{"compound": "cesium monouranate", "space_group": "I4/mmm, tetragonal", "system": "temperature: 300", "method": "Boltzmann equation in PET-OMat, on a structure that the potential relaxed and DFT didn't", "average κ_L at 300 K (MLIP, BTE) [W/mK]": 3.29, "highest principal lattice thermal conductivity at 300 K from the Peierls–Boltzmann equation with a machine-learned force field [W/mK]": 4.52, "smallest principal value of the MLIP-based BTE lattice thermal conductivity tensor at 300 K [W/mK]": 0.85, "κ_ph anisotropy ratio (max/min, 300 K, MLFF + BTE)": 5.32, "MLIP-BTE average κ_lat at 300 K with no isotope scattering [W/mK]": 3.31, "mean relative phonon linewidth at 300 K (BTE, machine-learning potential) [%]": 3.4}